First-principles data

crystal  space group  system  theory  remark  core-level W 4f binding-energy shift (relative to the perfect crystal) [eV]  initial-state part of the W 4f shift (relative to the perfect crystal) [eV]  final-state (screening) part of the W 4f shift (relative to the perfect crystal) [eV]
2H-WSe2  P6_3/mmc, No. 194  point defect Ti_W, 2H polytype, at the measured lattice, charge -2, atom: W with 6 Se at 2.52 to 2.53 Å, 3.3 Å from the defect  r2SCAN ΔSCF  such values missed their lab check, which had only other elements  -0.89  -0.88  -0.01